Calculated properties

Within PBEsol, a (001)-oriented film of In₂PdSr₂ (thickness ≈ 11 Å, indices referred to the ordered cell, Ga substituted for the outermost In) is found to have a DOS within ~0.2 eV of E_F of 0.728 states/eV per atom.
The (001) surface of LaIn3Bi2 (C2/c) (13.8 Å film) was studied in HSE06 (remark: doubtful), where its DOS within ~0.2 eV of E_F equals 0.331 states/eV per atom.
AlRh₂Ta (No. 123) was studied in r2SCAN, where its DOS within ~0.2 eV of E_F equals 0.479 states/eV per atom and its average Fermi velocity equals 6.178 10⁵ m/s.
Within r2SCAN, a (100) film of V2MoAu (about 9 Å thick (on the ordered crystal's own axes), with Ag for the outermost Au) (remark: doubtful) is found to have a DOS within ~0.2 eV of E_F of 0.747 states/eV per atom, a spin polarisation near the Fermi level of 24.75 % and a largest atomic spin magnetic moment of 2.262 Bohr magnetons.
The (0001) surface plane of Zn₃Au₃Ti (No. 148) (12.0 Å thick) was studied in HSE06, where its DOS within ~0.2 eV of E_F equals 0.240 states/eV per atom, its spin polarisation near the Fermi level equals 0.02 % and its largest atomic spin magnetic moment equals 0.958 Bohr magnetons.
Within r2SCAN, the (110) surface of MoPt3 (Pmmm) (6.8 Å film) is found to have a DOS within ~0.2 eV of E_F of 0.803 states/eV per atom.
Within r2SCAN, the (100) surface plane of Ag₂Pd (No. 62) (11.5 Å thick) is found to have a DOS within ~0.2 eV of E_F of 0.276 states/eV per atom.
The (110) surface plane of MgBa₅ (No. 123) (12.3 Å thick) was studied in HISS, where its DOS within ~0.2 eV of E_F equals 1.208 states/eV per atom.